We ran r²SCAN+rVV10 on trigonal HfSe$_{2}$(0001) on a cubic ZrO$_{2}$(111) substrate, coincidence cell 2 and found that its work of separation per unit area is 0.322 J m⁻², its shortest nearest-neighbor distance across the interface is 2.99 Å and its interface dipole potential step ΔV is 0.0622 eV. When Im-3m Na(110) on Pbcn W2C(010) is calculated with r²SCAN+rVV10, the work of separation per unit area is 1.92 J m⁻² and the shortest nearest-neighbor distance across the interface is 2.50 Å. When cubic TmTl(110) on a trigonal HfS$_{2}$(0001) substrate is calculated with r²SCAN+rVV10 (remark: this method failed a lab check: work of separation), the work of separation per unit area is 1.20 J m⁻². When Fm-3m HfO2(110) on F-43m NbRuSb(110) is calculated with r²SCAN+rVV10, the work of separation per unit area is 1.96 J m⁻², the shortest nearest-neighbor distance across the interface is 1.96 Å and the interface dipole potential step ΔV is -1.39 eV. We ran r²SCAN+rVV10 on Pmmn Ag3Sn(100) on P6/mmm YGa2(10-11) and found that its work of separation per unit area is 1.72 J m⁻², its shortest nearest-neighbor distance across the interface is 2.62 Å and its ΔΦ (Ag$_{3}$Sn relative to YGa$_{2}$) is 0.451 eV. When cubic AlP(110) on a cubic BP(110) substrate is calculated with r²SCAN+rVV10, the work of separation per unit area is 1.83 J m⁻², the shortest nearest-neighbor distance across the interface is 1.96 Å and the interface dipole potential step ΔV is -0.872 eV. We ran r²SCAN+rVV10 on tetragonal MnAl(001) on a cubic CoAl$_{2}$O$_{4}$(100) substrate (remark: this method failed a lab check: work of separation) and found that its work of separation per unit area is 2.77 J m⁻². When Pnma TiSi(210) on Pm-3m YZn(100) is calculated with r²SCAN+rVV10, the work of separation per unit area is 2.56 J m⁻², the shortest nearest-neighbor distance across the interface is 2.36 Å and the ΔΦ (TiSi relative to YZn) is 0.130 eV. We ran r²SCAN+rVV10 on orthorhombic Cu$_{2}$MgSiS$_{4}$(110) on a cubic TbNiSb(100) substrate and found that its work of separation per unit area is 0.928 J m⁻², its shortest nearest-neighbor distance across the interface is 2.19 Å and its interface dipole potential step ΔV is 0.233 eV. We ran r²SCAN+rVV10 on cubic YRh$_{2}$(110) on a cubic Li(110) substrate and found that its work of separation per unit area is 2.31 J m⁻², its shortest nearest-neighbor distance across the interface is 2.35 Å and its ΔΦ (YRh$_{2}$ relative to Li) is 0.938 eV. When tetragonal InGaP$_{2}$(100) [zincblende (110)] on a tetragonal LaOBr(001) substrate is calculated with r²SCAN+rVV10, the work of separation per unit area is 0.196 J m⁻², the shortest nearest-neighbor distance across the interface is 3.47 Å and the interface dipole potential step ΔV is 0.218 eV. We ran r²SCAN+rVV10 on cubic CoSi(100) on a tetragonal Ca$_{4}$Sb$_{2}$O(001) substrate (remark: this method failed a lab check: work of separation) and found that its work of separation per unit area is 1.36 J m⁻².